Calculations on the initial uptake of bis(cyclopentadienyl)ruthenium with no inhibitor on dimerized Si(100) (2×1) with one Si-Cl bond on every dimer atom vs. a-SiO2 with [OH] = 4.1 nm⁻² (precursor partial pressure 10 Pa) with transition-state theory on HSE06-D3(BJ)//r2SCAN+rVV10 (no better than guessing on published processes) (remark: r2SCAN+rVV10 missed its lab check on sticking probabilities; first steps on ideal surfaces, not a film's selectivity; one patch of a glass that a learned potential made; the limits are for a further step that takes 1 s or no time; the slab has a lower form; this approach missed its lab check on selectivity; uptake on Cl-terminated Si may be too high) yield a lower limit on log10 of the uptake rate on Cl-terminated Si normalized to that on SiO2 at 150 °C of -34.7, a lower limit on log10 of the uptake rate on Cl-terminated Si normalized to that on SiO2 at 250 °C of -30.6, a lower limit on log10 of the uptake rate on Cl-terminated Si normalized to that on SiO2 at 350 °C of -26.5, an upper limit of the log10 uptake rate ratio, Cl-terminated Si vs. SiO2, at 150 °C of -24.5, an upper limit of the log10 uptake rate ratio, Cl-terminated Si vs. SiO2, at 250 °C of -20.9 and an upper limit of the log10 uptake rate ratio, Cl-terminated Si vs. SiO2, at 350 °C of -18.3.